Computed values

CaOCl (C2/m), 2D form, layer count 1 by MACE-MPA-0+D3(BJ) (machine-learned potential) -> formation energy -2.4 eV/atom
BaMgAu2Cd (C2) by LDA (remark: doubtful: it includes the strain energy of another functional's geometry) -> formation energy -0.5 eV/atom
TiPtS4 (I4_1md) by mBEEF (remark: doubtful: it includes the strain energy of another functional's geometry) -> formation energy -0.6 eV/atom
Nb2Ta2VAl (C2/m) by r2SCAN -> formation energy 0.0 eV/atom